DFT results

Formula & Space group & Functional & Remark & Result \\
\hline
orthorhombic ordered Ta₀.₅Nb₀.₅ & Cmmm, No. 65 & r²SCAN & - & average DOS within approximately ±0.2 eV of the Fermi level 1.361 states/eV per atom; Fermi-surface average of v_F 5.506 10⁵ m/s; Voigt–Reuss–Hill shear modulus 49.17 GPa; Young's modulus (Voigt–Reuss–Hill average) 135.7 GPa; Poisson's ratio ν_H in the Hill approximation 0.380; longitudinal sound speed in the polycrystalline material 4.493 km/s \\
orthorhombic LaWO₄ & Cmmm, No. 65 & HSE06 & doubtful: a missing or small moment may come from starting with too little spin, or none & average DOS within approximately ±0.2 eV of the Fermi level 0.346 states/eV per atom \\